- MgCdHg$_2$Se$_4$ (No. 6): r2SCAN+D3(BJ)-ATM lowest zone-centre optic mode frequency (negative when imaginary) 18.80 cm^-1
- chalcopyrite ZnGeAs$_2$: DFT-PBEsol lowest zone-centre optic mode frequency (negative when imaginary) 66.37 cm^-1, mean κ$_{lat}$ (T = 300 K) 17.43 W/mK, lattice thermal conductivity κ$_⊥$ (normal to c) at room temperature 16.95 W/mK, phonon thermal conductivity along the c-axis at room temperature 18.41 W/mK, average κ$_L$ at room temperature (isotopically pure) 17.90 W/mK; vs expt.: thermal conductivity 11.3 W/(m K) (298 K), thermal conductivity 0.114 W/(cm K) (chalcopyrite), thermal conductivity 0.11 W/(cm K) (300 K)
- D03 Fe$_3$Ge, uniaxial strain ε = +2.4% along [111]: MACE-MPA-0 (machine-learned potential) lowest zone-centre optic mode frequency (negative when imaginary) 180.6 cm^-1
- ordered AlSe$_{0.5}$S$_{0.5}$ (No. 156), lattice parameters set to Ga$_2$SeS values: BEEF-vdW lowest zone-centre optic mode frequency (negative when imaginary) 12.97 cm^-1
- Hf3TaP (Pm-3m): DFT (r2SCAN) lowest zone-centre optic mode frequency (negative when imaginary) 13.75 cm^-1
- CoAlSi (No. 216): N12 lowest zone-centre optic mode frequency (negative when imaginary) 297.0 cm^-1
- HfZrGe$_2$O$_8$ (No. 119), +3% isotropic strain within the (100) plane: DFT-PBEsol lowest zone-centre optic mode frequency (negative when imaginary) 126.4 cm^-1, average ε$_∞$ 4.536, static refractive index n(0) averaged over directions 2.130
- MoPt4 (I4/m), +1% biaxial strain in the (001) plane, other dimensions held: hybrid DFT (HSE06) lowest zone-centre optic mode frequency (negative when imaginary) 108.0 cm^-1
- ordered Ga$_{0.625}$In$_{0.375}$P (No. 156): MACE-MPA-0 (machine-learned potential) lowest zone-centre optic mode frequency (negative when imaginary) 31.27 cm^-1
- Ti$_2$NbPd (No. 225): hybrid DFT (HSE06) lowest zone-centre optic mode frequency (negative when imaginary) 188.0 cm^-1
- BaPtWO$_6$ (No. 149): DFT-PBEsol lowest zone-centre optic mode frequency (negative when imaginary) 81.56 cm^-1, average ε$_∞$ 5.205, static refractive index n(0) averaged over directions 2.281
- MnSF (No. 156): rVV10 (remark: not the ground state) lowest zone-centre optic mode frequency (negative when imaginary) 145.9 cm^-1
- BiO$_2$ (No. 15), uniaxial strain ε = -2.4% along [100]: hybrid DFT (HSE06) lowest zone-centre optic mode frequency (negative when imaginary) 61.91 cm^-1
- BaSrCuAs$_2$ (No. 36): DFT (r2SCAN) (remark: doubtful: it relaxed to a cell whose proportions differ from the given one's by over 8%) lowest zone-centre optic mode frequency (negative when imaginary) 43.11 cm^-1
- Sn2Pb2S2TeSe (Pm): rVV10 lowest zone-centre optic mode frequency (negative when imaginary) 21.75 cm^-1
- Sn2S2SeTe (P3m1): r2SCAN+rVV10 lowest zone-centre optic mode frequency (negative when imaginary) 22.44 cm^-1